Crystal; Case; Method; Remark; Result
Si3H8* → SiH3SiH2* + SiH3* on F-precovered, Si-terminated TaSi2(10-12) (15.7 F/nm²); 1.53 nm² surface supercell; RPBE//rev-vdW-DF2; "the surface itself rearranges; the layer rearranges into a lower form than its reference; an adsorbed state may be short-lived; the layer has a lower arrangement that the search missed; counts from the reactant's rearranged layer; the search may have missed a lower arrangement of the layer; may include a further rebuilding of the surface; no saddle, and the path may rise further"; E_max(proposed path) − E(separately adsorbed products) 2.61 eV
elementary step SiH3CH3* → SiH2CH3* + H* on the Si termination of Mo3Si(110) at 17.7 nm⁻² Mo precoverage; 1.35 nm² surface supercell; RPBE//rev-vdW-DF2; "an adsorbed state may be short-lived; no saddle, as the path falls straight to the products; a reactant or product has no intact minimum; further bonds break past the saddle"; E_max(proposed path) − E(separately adsorbed products) 1.85 eV
Ru(0001) surface step O3(a) → O2(a) + O(a) (1.9 MeCp/nm² preadsorbed); 1.59 nm² surface supercell; rev-vdW-DF2; "this method missed its lab check on clean surfaces' barriers; an adsorbed state may be short-lived; no saddle, as the path falls straight to the products; a reactant or product has no intact minimum"; E_max(proposed path) − E(separately adsorbed products) 2.77 eV
N2O* → N2* + O* on Mo(110) already carrying 1.8 × 10¹⁴ CH2CHCHCH2/cm²; 1.12 nm² surface supercell; optB88-vdW//rev-vdW-DF2; "the same calculation in rev-vdW-DF2 missed its lab check on clean surfaces' barriers; the layer has a lower arrangement that the search missed; the layer rearranges into a higher form than its reference, and a lower one may exist; no saddle, as the path falls straight to the products; the top lies below the separated reactants or products"; "E_max(proposed path) − E(separately adsorbed products) 3.20 eV; E_max(proposed path) − E(gas-phase reactant) -3.05 eV"
the reaction Al(CH3)3* → Al(CH3)2* + CH3* on Al/Ir-terminated IrAl(110) precovered with 2.9 PF3 per nm²; 1.02 nm² cell; RPBE//rev-vdW-DF2; "a bond is so stretched that an adsorbate may be little more than its pieces; no saddle, as the path falls straight to the products"; E_max(proposed path) − E(separately adsorbed products) 1.09 eV
CoCl2* + H* → CoCl* + HCl* on Co/Si-terminated CoSi(100) with 15.4 H/nm² precoverage; 1.17 nm² surface supercell; r²SCAN+rVV10//rev-vdW-DF2; "the same calculation in rev-vdW-DF2 missed its lab check on clean surfaces' barriers; the energy of spin polarization is rev-vdW-DF2's; the program warned about an electronic state; no saddle, and the path may rise further; the slab's lower magnetic state isn't used"; E_max(proposed path) − E(separately adsorbed products) 0.87 eV
the reaction SiH4* → SiH3* + H* on Rh(211) precovered with 5.6 Cl per nm²; 1.07 nm² cell; RPBE//rev-vdW-DF2; "an adsorbed state may be short-lived; no saddle, as the path falls straight to the products"; E_max(proposed path) − E(separately adsorbed products) 1.78 eV
the reaction O3* → O2* + O* on Ir(211) precovered with 1.8 CH2CHCH2 per nm²; 1.09 nm² cell; rev-vdW-DF2; "this method missed its lab check on clean surfaces' barriers; no saddle, as the path falls straight to the products"; "E_max(proposed path) − E(separately adsorbed products) 2.83 eV; E_max(proposed path) − E(gas-phase reactant) -3.61 eV"
CuI* → Cu* + I* on θ-CuAl2(001) (Al-terminated) with 6.8 CH3/nm² preadsorbed; 1.46 nm² surface supercell; optB88-vdW//rev-vdW-DF2; "the same calculation in rev-vdW-DF2 missed its lab check on clean surfaces' barriers; the surface itself rearranges; the layer rearranges into a higher form than its reference, and a lower one may exist; an adsorbed atom has sunk below the surface; no saddle, as the path falls straight to the products"; E_max(proposed path) − E(separately adsorbed products) 0.20 eV
reaction Al(CH3)3* → Al(CH3)2* + CH3* on Al-terminated Al3Ti(110) precovered with 3.6 N(CH3)2 per nm²; 1.4 nm² surface supercell; optB88-vdW//rev-vdW-DF2; "the same calculation in rev-vdW-DF2 missed its lab check on clean surfaces' barriers; the layer rearranges into a higher form than its reference, and a lower one may exist; an adsorbed state may be short-lived; the barrier may be far too high, as the top wasn't joined to the reactant; no saddle, as the path falls straight to the products; further bonds break past the saddle"; E_max(proposed path) − E(separately adsorbed products) 1.12 eV